compound & symmetry & case & theory & remark & ω$_{max}$(Γ) [cm^-1] \\
\hline
Ba$_{2}$ScTaO$_{6}$ & No. 25 & - & PBEsol & without LO-TO splitting & 750 \\
V$_{2}$PdLi & No. 123 & - & PBEsol & without LO-TO splitting & 502 \\
C$_{22}$H$_{18}$N$_{2}$O$_{2}$S$_{4}$ & No. 14 & - & r2SCAN+D3(BJ) & without LO-TO splitting & 3188 \\
C$_{18}$H$_{10}$Cl$_{2}$O$_{2}$S$_{2}$ & No. 2 & uniaxial strain ∥ [100]: -2.4% & rVV10 & without LO-TO splitting & 3132 \\
HgSn$_{4}$S$_{2}$Te$_{3}$ & No. 139 & - & PET-OMat-S (machine-learned potential) & without LO-TO splitting & 217 \\
Ca$_{4}$Ni$_{4}$Ga & No. 12 & - & PBEsol & without LO-TO splitting & 246 \\
PaAsSe & No. 129 & - & r2SCAN & doubtful; without LO-TO splitting & 200 \\
BaLiSi & No. 194 & - & MACE-MPA-0 (machine-learned potential) & without LO-TO splitting & 289 \\
RuNiAl$_{2}$ & No. 123 & - & GAM & without LO-TO splitting & 376 \\
TlRbLi2Te2 & P4mm & - & MACE-MPA-0 (machine-learned potential) & without LO-TO splitting & 320 \\
Al$_{2}$SSe$_{2}$ & No. 109 & - & SevenNet-0 (machine-learned potential) & without LO-TO splitting & 480 \\
LaSb & No. 123 & in the PuSb lattice & r2SCAN & without LO-TO splitting & 159 \\
BaPtTeO6 & P312 & - & PBEsol & without LO-TO splitting & 651 \\
Hf$_{2}$Nb$_{3}$WN$_{6}$ & No. 38 & - & SevenNet-0 (machine-learned potential) & without LO-TO splitting & 579 \\
AgScSeS & No. 160 & - & PET-OMAD-S (machine-learned potential) & without LO-TO splitting & 276 \\
HfMoZr$_{2}$Si$_{4}$ & No. 47 & - & PBEsol & without LO-TO splitting & 377 \\